{"formula": "NbMoSe4", "sg": "Cm", "xc": "GFN1-xTB (tight binding)", "atomic volume [Å³ per atom]": 18}
{"formula": "monoclinic ordered Ta₀.₅Nb₀.₅MoS₄", "sg": "Pm", "case": "2/2 superlattice", "xc": "r2SCAN+D3(BJ)", "atomic volume [Å³ per atom]": 19}
{"formula": "Pd2GeSi", "sg": "Pmc21", "xc": "WC", "atomic volume [Å³ per atom]": 15}
{"formula": "tetragonal ordered In₀.₅Ga₀.₅N", "sg": "I-42d", "xc": "PET-OMat-S (machine-learned potential)", "atomic volume [Å³ per atom]": 14}
{"formula": "trigonal ordered Cd₀.₅Hg₀.₅Te", "sg": "P3m1", "xc": "SevenNet-0+D3(BJ) (machine-learned potential)", "atomic volume [Å³ per atom]": 35}
{"formula": "Cs2WBr3Cl3", "sg": "R3m", "case": "1 + 1 superlattice", "xc": "r2SCAN", "atomic volume [Å³ per atom]": 33}
{"formula": "orthorhombic FeNiB₂", "sg": "Pmn2₁", "xc": "PBE", "atomic volume [Å³ per atom]": 8}
{"formula": "monoclinic Ru₂NiPtGeSi₃", "sg": "Pm", "case": "2/2 superlattice", "xc": "MACE-MPA-0 (machine-learned potential)", "atomic volume [Å³ per atom]": 14}
{"formula": "monoclinic Au₃CuSn₂Sb₂", "sg": "P2/m", "case": "1/1 superlattice", "xc": "PBE+D3(BJ)", "atomic volume [Å³ per atom]": 22}
{"formula": "WMoS4", "sg": "P-6m2", "xc": "PBE+D3(BJ)", "atomic volume [Å³ per atom]": 17}
{"formula": "orthorhombic HfSnGeSiO₈", "sg": "Cmmm", "case": "2/2 superlattice", "xc": "PBEsol", "atomic volume [Å³ per atom]": 10}
{"formula": "orthorhombic MnFe₂Ni", "sg": "Pmmm", "xc": "vdW-DF-cx", "atomic volume [Å³ per atom]": 11}